crystal  symmetry  system  theory  remark  result
SnPt₂VCa  I-4m2, No. 119  -  vdW-DF3-opt2  -  density of states within about 0.2 eV of the Fermi energy 0.686 states/eV per atom
Y2InN  R-3m  -  DFT-LDA  -  density of states within about 0.2 eV of the Fermi energy 0.602 states/eV per atom; mean carrier speed at the Fermi energy 4.046 10⁵ m/s
stibnite antimony(III) sulfide  Pnma, No. 62  under uniaxial strain of -1% in the [001] direction  rVV10  without LO-TO splitting  highest optical phonon frequency at Γ 312 cm⁻¹
Al₂InB₂As₅  R3m, No. 160  +3.38% shear, axes [11-20] and [0001]  r2SCAN meta-GGA  -  average nearest-neighbor distance ⟨dNN⟩ 2.257 Å; minimum first-shell coordination distance d_min of As 2.074 Å; first-shell As bond distance (max.) 2.533 Å
NiCoP  P-62m, No. 189  fixed RhNiP cell  AM05  -  density of states within about 0.2 eV of the Fermi energy 0.762 states/eV per atom; DOS spin polarization near EF -17.23 %; maximum spin magnetic moment on a single atom 0.099 μ_B
InSnSb2  R-3m  -  HSE06 hybrid DFT  -  average volume per atom 28.3 A^3/atom
Ti4C2PS  P-6m2  -  SevenNet-l3i5 (machine-learned potential)  -  frequency of the lowest Γ-point optical mode (negative values denote imaginary frequencies) 123.1 cm⁻¹
cesium hexabromozirconate (Cs₂ZrBr₆)  P-3m1, No. 164  -  rMGGAC  doubtful  hole effective mass (harmonic mean over directions) 2.095 m_0
PbP2O6  C2/m  -  HSEsol  without LO-TO splitting  highest optical phonon frequency at Γ 1279 cm⁻¹
FeS  P4/nmm  +2% uniaxial strain along [100]  PBEsol+DMFT  -  maximum PM-phase persistent d-shell moment 0.241 μ_B; highest instantaneous on-site magnetic moment of the d electrons 1.807 μ_B; m*/m_band 1.441
NbHfCo₄Si₄  Cmmm, No. 65  -  r2SCAN meta-GGA  -  density of states within about 0.2 eV of the Fermi energy 0.414 states/eV per atom
AgInSeTe  Cc  -  mTASK  -  electron band mass 0.11 m_0
BiSn₃Al₂Au₄Sb₂  I-42m, No. 121  -  r2SCAN meta-GGA  without LO-TO splitting  highest optical phonon frequency at Γ 208 cm⁻¹
Pd₆InCd₂MgSi₂  R3m, No. 160  -  AM05  doubtful: it includes the strain energy of another functional's geometry  ΔHf -0.55 eV atom⁻¹
InGa2As3  C2/m  -  HSE06 hybrid DFT  -  theoretical VBM–CBM gap 0.65 eV
SnBa₂F₈  C2/m, No. 12  -  HSE06+BSE  -  Eb^exc of the direct-exciton ground state 1.684 eV; energy of the lowest optically active exciton 5.344 eV; index of refraction at 589 nm (excitons included) 1.533
Rh₂Ta  Cmmm, No. 65  (001) biaxial strain, ε = -0.8%  rVV10  -  theoretical VBM–CBM gap 0.00 eV
BaPb3Te4  Cmmm  -  r2SCAN meta-GGA  -  ΔHf -0.89 eV atom⁻¹
AlGaAsSb  Pmc2₁, No. 26  (100) biaxial strain, ε = +1%  DFT (PBEsol)  without LO-TO splitting  highest optical phonon frequency at Γ 339 cm⁻¹
Co₂BaSb₂  I4/mmm, No. 139  fixed BaRh₂Sb₂ cell  DFT (PBEsol)  -  magnetic moment per atom 0.22 μ_B/atom
SiSSe  Ima2, No. 46  +2% (010) biaxial strain, out-of-plane dimension fixed  PET-OMAD-S+D3(BJ) (machine-learned potential)  doubtful: it relaxed to a cell whose proportions differ from the given one's by over 8%  frequency of the lowest Γ-point optical mode (negative values denote imaginary frequencies) 53.90 cm⁻¹
Mg2TeSe  P4/nmm  4 + 4 superlattice  r2SCAN meta-GGA  -  average volume per atom 23.5 A^3/atom
In3GaAl3Sb7  R3m  -  r2SCAN meta-GGA  -  frequency of the lowest Γ-point optical mode (negative values denote imaginary frequencies) 23.93 cm⁻¹; direction-averaged lattice contribution to the thermal conductivity at 300 K 12.59 W m⁻¹ K⁻¹; in-plane (⊥ c) lattice thermal conductivity at 300 K 15.02 W m⁻¹ K⁻¹; κL along the c axis at 300 K 7.718 W m⁻¹ K⁻¹; Tr(κL)/3 at 300 K with zero isotopic mass variance 12.76 W m⁻¹ K⁻¹
Pb₃BeS₄  I-42m, No. 121  -  PET-OMAD-S (machine-learned potential)  without LO-TO splitting  highest optical phonon frequency at Γ 420 cm⁻¹
tungsten mononitride (WN)  P6₃/mmc, No. 194  -  r2SCAN meta-GGA  -  ρλ perpendicular to the c-axis 4.972 10⁻¹⁶ Ω m²; ρ × λ parallel to the c axis 9.061 10⁻¹⁶ Ω m²; relative total energy (Cm phase taken as zero) 201.7 meV per atom
Na4PdPtSe4  Cm  -  DFT (PBEsol)  -  average volume per atom 22.2 A^3/atom
RhAg5  P4/mmm  -  HSE06 hybrid DFT  -  theoretical VBM–CBM gap 0.00 eV
GaNaFr₂Cl₃F₃  Fmm2, No. 42  -  DFT (PBEsol)  -  electron band mass 0.45 m_0
Ga₂AgPd₂Y  P-3m1, No. 164  -  r2SCAN meta-GGA  -  ΔHf -0.67 eV atom⁻¹
NiRu₃Mo₂  P-6m2, No. 187  +6.75% shear, axes [11-20] and [1-100]  HISS  doubtful  shear stress component 6.721 GPa
ZnRh₂Sc₃  P4/mmm, No. 123  -  HSE06 hybrid DFT  -  ΔHf -0.97 eV atom⁻¹
Sc₂AgAsSe₂  I-4m2, No. 119  -  PET-OMAD-S (machine-learned potential)  -  ΔHf -0.90 eV atom⁻¹